DFT (r2SCAN) predicts that In at a substitutional site (In_Ag) in silver (Fm-3m, No. 225) has a defect relaxation volume (216-site supercell) of 4.4 Å³, a shortest defect–Ag distance of 2.93 angstrom and a Bader net charge of the indium atom forming the defect of 0.46 e.
B3LYP-D4/C-PCM gives the first transition state in the aqueous cleavage of the Si-N bond of SiF-NH at a corner of the cage Si4(NH)6, whose other corners bear H (a cluster model of silicon nitride) by water (3 further explicit waters, in pure water, associative path; at this point: Si-O forms and 3 H transfers) a d(Si–N) for the bond to the leaving group of 1.813 angstrom, a modulus of the imaginary frequency ω_i of 569 cm^-1, a bond-forming Si–O distance of 1.781 angstrom and an angle between the incoming and leaving groups at the reaction center of 87 degrees.
PBEsol ΔSCF on r2SCAN+rVV10 geometries predicts that a Ga atom (in C2H6Ga; bonded to 2 C, and to 2 O of the surface) of reacted GaMe3 (split into C2H6Ga (on O) and CH3 (on Ga)) on bare amorphous InGaZnO4 (coverage 0.86 per nm²) (remark: not checked against measurements; one small patch, and a learned potential made the glass; other products may be lower) has a Ga 2p3/2 core-level shift (CLS) from gallium coordinated to 3 C in an isolated GaMe3 molecule of -0.27 eV.
ωB97X-D3(BJ) predicts that the post-reactive complex for In(CH3)3 + AlI3 → In(CH3)2I + Al(CH3)I2 (ligand exchange, gas phase) (multiplicity: singlet) has an In–C distance (bond broken in the reaction) of 4.31 angstrom, an In-C Mayer bond order (bond broken by the reaction) of 0.00, an Al–I distance (bond broken in the reaction) of 2.61 angstrom, an Al-I Mayer bond order (bond broken by the reaction) of 0.73, an In-I internuclear distance for the bond formed in going from reactants to products of 2.85 angstrom and an In-I MBO (bond formed on reaction) of 0.52.
optB88-vdW//r2SCAN+rVV10 predicts that the reaction Ru(EtCp)2 → C14H17Ru* + H* (by C-H scission; Ru(EtCp)2 = bis(ethylcyclopentadienyl)ruthenium) at a full inhibitor layer of HCOOH (bound by HCOOH → CHO2* + ½ H2; 7.6 per nm²), less one molecule per cell, on bare Ru(0001) (1.57 nm² cell) (remark: not checked against measurements) has a reaction energy from the separated reactants to the adsorbed products of 0.64 eV.
HSE06 (relaxed in HSE06) gives interstitial Cl in amorphous In-Ga-Zn-O with an In:Ga:Zn atomic ratio of 2:1:2 (at a site where it rests at charge -1 as a chloride ion, with Cl bonded to Zn at 2.45 Å, In at 2.58 Å, Zn at 2.63 Å, In at 2.76 Å, Fermi level at the conduction band minimum, against ½Cl2) (remark: a learned potential made the glass; not checked against measurements; one site in one model) an energy of formation for charge state -1 of -0.44 eV.
r2SCAN + spin-orbit coupling + Boltzmann transport with a constant mean free path predicts that TaFeP (Pnma, No. 62) (DFT-r2SCAN optimised structure, b_0 < a_0 < c_0) (remark: the same calculation in r2SCAN missed its lab check) has a normal Hall coefficient at 295 K (low field along a, negative for n-type conduction) of -5.31 ×10⁻¹⁰ m³/C, a weak-field ordinary Hall coefficient at 295 K with the magnetic field along the b axis of 6.46 ×10⁻¹⁰ m³/C, a 295 K low-field ordinary Hall coefficient (B along c, electrons negative, holes positive) of -10.4 ×10⁻¹⁰ m³/C and an orientationally averaged weak-field ordinary Hall coefficient at 295 K of -3.09 ×10⁻¹⁰ m³/C.
r2SCAN+rVV10 gives the reaction C5H10F3OSi* + H* → C5H11F3OSi at a full inhibitor layer of (dimethylamino)dimethyl(3,3,3-trifluoropropyl)silane (bound by SiMe2(C2H4CF3)(NMe2) + H* → SiC5H10F3* + C2H7N; 1.8 per nm²) on amorphous Al2O3 surface bearing 7.2 OH groups per nm² (supercell area of 1.11 nm²) (remark: one patch of a glass that a learned potential made; the slab has a lower form) a Bader charge on the reacting Al atom in the transition state of 2.58 e and a Bader charge on the reacting H atom in the transition state of 0.62 e.
DFT (r2SCAN) predicts that the H–Sr complex (H_i–Sr_Hf) in HZO (Pc, No. 7) (polar orthorhombic phase, Hf and Zr in alternate (001) planes, charge -1, C1 symmetry, local vibrational mode: the highest of 2, mainly a stretch of O-H) has a change in harmonic wavenumber upon deuteration at the defect's H site of -986.7 cm^-1, a harmonic isotopic frequency ratio ω_H/ω_D (D substituted for the H atom of the defect) of 1.376 and a harmonic wavenumber shift Δν for ¹⁸O-for-¹⁶O substitution at one oxygen atom 0.97 Å from the defect's hydrogen of -11.2 cm^-1.
HISS predicts that a regular Si-O bond near the interface of monoclinic HfO2(001) on amorphous SiO2 (0.6 Å into the amorphous SiO2 from interface 1, total charge 0, reaction: Si-O + H2O → Si-OH + H-O) (remark: one path at one site in one model; the bonds that change differ from those named; not checked against measurements) has an initial-state energy relative to the isolated neutral site and gas-phase H2O of -0.24 eV, a transition-state energy, E_TS, with the bare neutral site and H2O in the gas phase as the energy zero of 1.47 eV and an energy of the reaction-path end point relative to the neutral site and H2O at infinite separation of -0.13 eV.
PBEsol + Boltzmann transport with a constant mean free path predicts that Cs2In3 (I4/mmm, No. 139) (DFT-r2SCAN optimised crystal structure) (remark: the same calculation in r2SCAN missed its lab check; its Fermi surface is small, so slight doping could change this greatly; it has a gap, or nearly one, in some functional, so may be no metal; the mean Hall coefficient's sign depends on the scattering that is assumed; may not be converged; so anisotropic that a polycrystal's value can lie far from the mean) has a normal Hall coefficient at 295 K (low field along a, negative for n-type conduction) of 25.3 ×10⁻¹⁰ m³/C, a 295 K low-field ordinary Hall coefficient (B along c, electrons negative, holes positive) of -42.7 ×10⁻¹⁰ m³/C and an orientationally averaged weak-field ordinary Hall coefficient at 295 K of 2.63 ×10⁻¹⁰ m³/C.
LC-ωPBE-D3(BJ)/SMD//B3LYP-D4 gives HF-mediated Si–Ge bond scission in the SiGe model cluster Si(SiH3)2(OH)-GeH3 in water (microsolvated by 3 extra waters, 1 mol/L etchant, associative route) (remark: this method missed its lab check) a G(reactant complex) − G(separated reactants) at 25 °C of 19.3 kJ/mol, a G_rel of the 1st TS (Si–F formation with 2-fold H transfer, 25 °C, separated reactants as reference) of 62.1 kJ/mol, a ΔG of the first intermediate (adduct) vs. separated reactants at 25 °C of 61.8 kJ/mol, a G(TS2) − G(separated reactants) for the Si–Ge bond-breaking step at 25 °C of 93.3 kJ/mol, a ΔG(IM2) relative to isolated reactants (bond cleaved, new group on central atom, T = 25 °C) of 83.0 kJ/mol and a Gibbs energy ΔG of the post-reactive complex relative to the reactants at infinite separation (25 °C) of -58.7 kJ/mol.
HSE06 ΔSCF on r2SCAN+rVV10 geometries predicts that a surface S atom (bonded to 3 Zn; accepting an H bond from S; 1.9 Å below the surface's top heavy atom; one of 4 alike) of zinc-blende ZnS(110), with one H2S for each top Zn, a third of them split into SH and H (remark: its lab check passed, but had no case like this; the surface is metastable, as it has a lower form) has a S 2p3/2 ionization potential (IP, relative to vacuum, aligned to one experimental line) of 166.08 eV and a XPS chemical shift of S 2p3/2 from the substrate component of -0.28 eV.
ωB97M-V//ωB97X-D3(BJ) gives the gas-phase dissociative electron attachment e⁻ + InMe2(vinyl) → InMe(vinyl) + CH3⁻ (remark: not checked against measurements) a thermodynamic energy threshold E_thr at 0 K of 2.70 eV.
r2SCAN+rVV10 gives a neutral B atom on Ge's site in 2×1-reconstructed clean Ge(001) (surface supercell of 1.28 nm²) a mean B–host bond length ⟨d⟩ at a site in the outermost atomic layer of 2.05 angstrom, a mean length of the B atom's bonds to the host (in the third atomic layer (between the dimer rows)) of 2.16 Å, a mean length of the B atom's bonds to the host (in the third atomic layer (under a dimer row)) of 2.12 Å, a mean length of the B atom's bonds to the host (in the fourth atomic layer (between the dimer rows)) of 2.16 Å, a mean length of the B atom's bonds to the host (in the fourth atomic layer (under a dimer row)) of 2.12 Å and an average bond length between a B atom in the sixth atomic layer and its host neighbors of 2.14 angstrom.
r2SCAN+rVV10//rev-vdW-DF2 predicts that the reaction NbH3Cp2* → NbH3(Cp)* + (Cp)* on Si-terminated NbSi2(10-12) (remark: the same calculation in rev-vdW-DF2 missed its lab check) has an intrinsic activation energy of the surface step, from the adsorbed reactant of 0.46 eV and an energy of the activated complex relative to the reactant in the gas phase of -1.19 eV.
r2SCAN on r2SCAN+rVV10 geometries predicts that an isolated slab with 5 metal-atom layers built from bulk P42/nmc HfO2 in the (112) orientation (pristine surface, fixed symmetry, indexed using lattice parameters 3.6, 3.6 and 5.2 Å) (remark: not checked against measurements; keeps its phase only while its symmetry is held) has a specific surface energy (mean of both faces) of 1.90 J/m^2, an energy above the bulk monoclinic (P21/c) polymorph of 1010.8 meV per cation and an abs. face-to-face vacuum-level offset of 0.00 eV.
r2SCAN with a full core hole predicts that an O atom (neighbours Ga at 1.84 Å (which has 4 O), In at 2.11 Å (5 O), In at 2.21 Å (6 O); 2.57 Å from the defect) at an O vacancy (charge 0; the missing O was bonded to 2 In and 2 Ga; nearest metals Ga at 1.8 Å, In at 1.9 Å, Ga at 2.2 Å, In at 2.7 Å and Ga at 3.3 Å) in amorphous InGaO_x (In/Ga = 3/1) (remark: such values missed their lab check; a learned potential made the glass; it may ionize in a larger cell) has a chemical shift of the O K absorption edge onset vs. the same atom with the defect absent of 0.03 eV and a centre-of-gravity shift of the O K-edge absorption spectrum with respect to the same atom in the defect-free cell of 0.06 eV.
hybrid DFT (HSE06) gives the vacancy–Ti complex (V_Si–Ti_Si) in 4H-silicon carbide (4H polytype, charge -2, spin 1, on the hexagonal site of Si and the quasi-cubic site of Si, about Cs symmetry, nucleus: Si with 4 C at 1.83 to 1.91 Å, 1.83 Å from the atom with the most spin, mean of 2 alike, the highest in isotropic coupling's size of 3 such) an atomic spin population (Voronoi partitioning) of 0.002 electrons, a net s-electron spin within the atom's projector augmented-wave sphere of -0.003 electrons, a spin-up minus spin-down p occupation in the atom's PAW sphere of -0.006 electrons and a N_d↑ − N_d↓ in the atom's PAW sphere of 0.007 electrons.
DD-RSH-CAM gives substitutional Fe on the Ga site (Fe_Ga) in 3C-gallium phosphide (remark: this method missed its lab check on levels) a photoluminescence linewidth at 300 K for recombination of a conduction-band electron with the defect in charge state 0 of 0.21 eV.
transition-state theory on optB88-vdW//r2SCAN+rVV10 predicts that the reaction Ru(chd)(CO)3 → C9H7O3Ru* + H* (by C-H scission, on the surface's metal atoms; Ru(chd)(CO)3 = tricarbonyl(1,3-cyclohexadiene)ruthenium) at a full inhibitor layer of acetylacetone (enol) (bound by Hacac → C5H7O2* + ½ H2; 3.4 per nm²) on clean TiN (100) facet (lateral cell area 1.78 nm², under 10 Pa of gas) (remark: not checked against measurements; from a constrained structure, not a true saddle; its electronic state is in doubt; with estimated vibrations) has a log10 of the rate constant from the adsorbed state in s⁻¹ at 250 °C of -36.8.
rev-vdW-DF2 gives the band of the Si-N stretch of NH2 bonded to Mo and Si (mixed with the motion of the slab's own bonds; one mode per cell) at the reacting site after the step Mo(CO)6 → Mo(CO)5* + CO on β-Si3N4(0001) with 6.0 NH2 and 6.0 NH per nm² (1.5 nm² cell) (remark: such values missed their lab check in r2SCAN+rVV10; the product may have lower forms) a wave number (harmonic) of 758 cm^-1.
DFT (PBEsol) predicts that polar orthorhombic (Pca21) HfO2 with Si on 6.25% of the cation sites ((111) film at -1% biaxial strain, one quasi-random Hf30Si2O64 cell, uniform polarization reversal through the tetragonal structure) (remark: the same calculation in r2SCAN+rVV10 missed its lab check; the tetragonal structure is distorted; real films switch at far lower fields) has an intrinsic E_c from the steepest slope of the path (forward) of 10.1 MV/cm and an E_c,int from the path's maximum slope, backward direction of 10.2 MV/cm.
r2SCAN+rVV10//rev-vdW-DF2 gives the Si-terminated MoSi2(10-11) slab (hexagonal bulk structure) with MoCl3 adsorbed (remark: the same calculation in rev-vdW-DF2 missed its lab check on binding energies; the surface itself rearranges; some starts fell apart, so it may be short-lived) a ΔG of adsorption at 200 °C and a pressure of 10 Pa, harmonic adsorbate model of -2.10 eV, a ΔG of adsorption at 300 °C and a pressure of 10 Pa, harmonic adsorbate model of -1.81 eV and a ΔG of adsorption at 400 °C and a pressure of 10 Pa, harmonic adsorbate model of -1.52 eV.